We ran optB88-vdW//rev-vdW-DF2 on the reaction Ru(cyclo[C(CH2CH3)CCHCHCH])(EtCp)* → Ru(EtCp)* + cyclo[C(CH2CH3)CCHCHCH]* on Ru(10-15) (remark: the same calculation in rev-vdW-DF2 missed its lab check; the barrier may be too low, as DFT didn't follow the whole path) and found that its ETS − EIS, with the adsorbed reactant as initial state is 1.09 eV.

When 1,3-CHD* → cyclo[CH₂CHCHCHCHCH]* + H* on the Rh(211) surface (chd: 1,3-cyclohexadiene) is calculated with RPBE//rev-vdW-DF2, the ETS − EIS, with the adsorbed reactant as initial state is 0.60 eV and the energy of the activated complex relative to the reactant in the gas phase is -0.92 eV.

We ran RPBE//rev-vdW-DF2 on the dissociation of adsorbed AlBr into adsorbed Al and Br on Mo(111) and found that its ETS − EIS, with the adsorbed reactant as initial state is 0.06 eV and its energy of the activated complex relative to the reactant in the gas phase is -3.08 eV.

When IrF₆* → IrF₅* + F* on Ir(111) precovered with 7.8 Si/nm² (simulation cell of 1.03 nm² in the surface plane) is calculated with rev-vdW-DF2 (remark: this method missed its lab check on clean surfaces' barriers; the surface itself rearranges; an adsorbed state may be short-lived; it may split as it lands; further bonds break past the saddle), the ETS − EIS, with the adsorbed reactant as initial state is 0.00 eV.

We ran optB88-vdW//rev-vdW-DF2 on the reaction SiH2F2* → SiHF2* + H* on Mo/Si-terminated tetragonal MoSi2(110) (remark: the same calculation in rev-vdW-DF2 missed its lab check; it probably has a faster way to split) and found that its ETS − EIS, with the adsorbed reactant as initial state is 0.05 eV and its energy of the activated complex relative to the reactant in the gas phase is -1.08 eV.

We ran rev-vdW-DF2 on the reaction Al(C2H5)2(acac)* → Al(C2H5)(acac)* + C2H5* on Al/Ni-terminated NiAl(110) (acac: acetylacetonate) (remark: this method missed its lab check) and found that its ETS − EIS, with the adsorbed reactant as initial state is 0.80 eV and its energy of the activated complex relative to the reactant in the gas phase is -0.27 eV.

When the reaction Ti(CH3)2Cp2* → Ti(CH3)Cp2* + CH3* on Si-terminated C49-TiSi2(021) (axes a < c < b) is calculated with RPBE//rev-vdW-DF2 (remark: only an estimate, as no saddle converged), the ETS − EIS, with the adsorbed reactant as initial state is 0.70 eV and the energy of the activated complex relative to the reactant in the gas phase is 0.70 eV.

When loss of one H atom from adsorbed CNH to the surface, forming CN* and H*, on Si-terminated Mo₃Si(110) is calculated with RPBE//rev-vdW-DF2, the ETS − EIS, with the adsorbed reactant as initial state is 1.02 eV.